| crystal | symmetry | case | method | remark | EA [eV] |
|---|---|---|---|---|---|
| RhTeCl | C2/m | free-standing 2D crystal, 1 monolayer | HSEsol | - | 4.21 |
| LiPoO2Br(010) | P2_1/m | 4.1 Å slab | r²SCAN | - | 3.75 |
| Mn2PbBr6 | C2/m | free-standing 2D crystal, 2-layer | r²SCAN+D3(BJ) | - | 3.73 |
| AlZnNO(100) | Pca2_1 | 11.0 Å slab | LDA | - | 4.06 |
| β-NaFeO2-type CdGeN2(010) | - | 10.3 Å slab | GGA-PBEsol | - | 4.82 |
| InGa4As2Sb3 | I-4m2 | (100) surface, 4.3 Å film | GGA-PBEsol | - | 4.12 |
| Tl5Br4I | C2/m | (100) surface, 13.5 Å film | HSEsol | - | 2.81 |
| SrBiBS4 | C2/m | (001) surface, 14.6 Å film | HSE12 | - | 3.62 |
| HgNa2K2As2(11-20) | R-3m | 5.3 Å slab | r²SCAN+D3(BJ)-ATM | - | 1.90 |
| GaAgO2(010) | Pna2_1 | 14.2 Å slab | HSE | - | 5.01 |
| TlScGeBr6(11-20) | P312 | 14.0 Å slab | HISS+SOC | - | 3.23 |
| SiN2(110) | Pa-3 | 9.4 Å slab | BEEF-vdW | - | 5.08 |
| ZnCd5S2Se4(10-10) | P31m | 18.9 Å slab | GGA-PBEsol | - | 4.55 |
| Cu2SiS3 | - | (010) slab, film thickness ~11 Å, plane indexed on the ordered lattice, Se replacing the outermost S atoms | HSEsol | - | 4.06 |
| Sc2Te3 | R-3 | (11-20) surface, 14.1 Å film | EV93 | - | 4.46 |
| Zn4CdSe2Te3(11-20) | R3m | 8.4 Å slab | LDA | - | 3.94 |
| SnPbTe2(11-20) | R-3m | 11.2 Å slab | HSE | - | 4.22 |
| Hf2ZrSn2S10 | Cm | sheet, 1 layer | r²SCAN+rVV10 | - | 5.74 |
| GaAuTe3(010) | P-1 | 12.8 Å slab | HISS | - | 4.55 |
| Al3InN2P2(11-20) | P3m1 | 8.8 Å slab | vdW-DF-cx | - | 4.15 |
| La2ZnVO6 | R-3 | (11-20) surface, 5.6 Å film | GGA-PBEsol | - | 2.95 |
| Sn4ZrS10 | - | free-standing 2D crystal | optB86b-vdW | - | 5.84 |
| SnAgCsCl6(11-20) | P312 | 13.6 Å slab | LDA | - | 4.96 |
| α-LiN3(010) | - | 8.2 Å slab | HISS | - | 1.34 |
| AsP3 | Cm | sheet, 1 layer | rVV10 | doubtful | 4.36 |
| Ga2BN2P(100) | Imm2 | 4.8 Å slab | r²SCAN+rVV10 | - | 4.44 |
| At | Cmce | sheet, 4 layers | rVV10 | - | 5.22 |
| Ga3In3STe5 | Cm | free-standing 2D crystal, 1 monolayer | HSE06+D3(BJ) | doubtful | 3.72 |
| Zn3Hg2S5(010) | Imm2 | 9.9 Å slab | LDA | - | 4.51 |
| GaInPAs(100) | Pmm2 | 10.1 Å slab | HISS | - | 4.00 |
| Ag2CaBa2S4(010) | C2/m | 8.1 Å slab | r²SCAN | - | 2.59 |
| PdNa2Cl6 | - | free-standing 2D crystal | HSE | - | 5.76 |